Calculated properties

HSE gives a pair made of Be incorporated on the Ga sublattice and Li incorporated on the Ga sublattice in α-GaN (remark: the host may rearrange around Be_Ga–Li_Ga(+1); shallow levels aren't counted) a most positive stable charge state of 1 e. r2SCAN+rVV10 predicts that Ti3Te4 (C2/m) has a volume per atom of 24.6 Å^3/atom. r²SCAN predicts that Mnᵢ migration in bixbyite Sc₂O₃ (Ia3̄, #206) (q = +2, unpaired electrons: 5) has a 3D migration energy barrier E_m of 1.03 eV. r2SCAN with HSE06 band edges gives O vacancy in rhombohedral BiAlO3 (R3c) a (2+/0) CTL above the VBM of 2.98 eV, a (2+/0) CTL below the CBM of 1.16 eV, a (0/2-) CTL above the VBM of 3.92 eV and a (0/2-) CTL below the CBM of 0.22 eV. r2SCAN with HSE06 band edges gives Mg incorporated on the Ga sublattice in BaGa₂Ge₂O₈ (P2₁/c, #14) (site 4e at 0.43 0.08 0.73, in the growth that favours it most) (remark: further charges may be stable) a formation energy at the VBM for charge state 0 of 1.80 eV and a formation energy at the VBM for charge state -1 of 3.86 eV. r2SCAN with HSE06 band edges predicts that an O vacancy in Ba₃Al(BO₃)₃ (R3̄, #148) (site 18f at 0.04 0.14 0.38) has a (2+/0) CTL above the VBM of 3.91 eV, a (2+/0) CTL below the CBM of 2.43 eV, a (0/1-) CTL above the VBM of 5.63 eV, a (0/1-) CTL below the CBM of 0.71 eV, a (1-/2-) CTL above the VBM of 6.14 eV and a (1-/2-) CTL below the CBM of 0.20 eV. r2SCAN with HSE06 band edges predicts that interstitial H in Ir2S3 (Pbcn) (in the growth that favours it most) (remark: further charges may be stable) has a formation energy at the VBM for charge state +1 of 1.36 eV and a formation energy at the VBM for charge state 0 of 2.91 eV. r2SCAN with HSE06 band edges gives Mg incorporated on the Cu sublattice in tetragonal Cu₂S (in the growth that favours it most) a formation energy ΔE_f with the Fermi level at the center of the bandgap of 1.40 eV. HSE predicts that ideal beta-cristobalite SiO₂ (111) (top layer a half layer of O, then Si, from the bulk band edges) has a conduction band minimum below the vacuum level of 4.22 eV. In experiments on SiO2 (amorphous), the electron affinity is 0.9 eV (298 K). r²SCAN gives GdScO₃ (101̄0) (P6₃/mmc, #194) (top layer ScO₂, then Gd₂O₂) an outward displacement of the outermost Sc atoms relative to the slab centre of -0.28 Å and an outward displacement of the outermost O atoms relative to the slab centre of -0.01 Å. r2SCAN+rVV10 with HSE06 band edges predicts that As incorporated on the Se sublattice in SiSe₂ (P2₁/c, #14) (site 4e at 0.42 0.17 0.4, in the growth that favours it most) has a formation energy ΔE_f with the Fermi level at the center of the bandgap of 1.05 eV. HSE predicts that NiSO₄ (112) (Cmcm, #63) (top layer O, then O and O, from the bulk band edges) has a conduction band minimum below the vacuum level of 4.10 eV. r2SCAN+rVV10 predicts that Ba₃Al₂S₆ (010) (C2/c, #15) (top layer Ba, then 2 S) has an outward displacement of the outermost Ba atoms relative to the slab centre of -0.43 Å. r²SCAN gives MgTaN₂ (101) (I4₁/amd, #141) (top layer MgN, then TaN) an E_vac − E_F of 2.29 eV. r2SCAN with HSE06 band edges gives P incorporated on the Si sublattice in scheelite-type ZrSiO₄ (remark: further charges may be stable) a ZPL (h⁺ capture at q = 0) of 4.89 eV, a structural relaxation energy after a defect of charge 0 captures a hole of 0.84 eV, a mean phonon energy E_ph for capture of a hole by the 0 charge state of 83 meV, a lower bound on the Huang–Rhys factor S for hole capture in charge state 0 of 10.1, a classical activation barrier to radiationless hole capture at a centre of charge 0 of 4.92 eV and a luminescence band maximum for radiative capture of a hole by the defect with charge 0 of 4.06 eV. r²SCAN gives Sr₆Al₇O₁₆ (211) (I4̄3d, #220) (top layer a half layer of O, then O and Sr) an E_vac − E_F of 2.73 eV.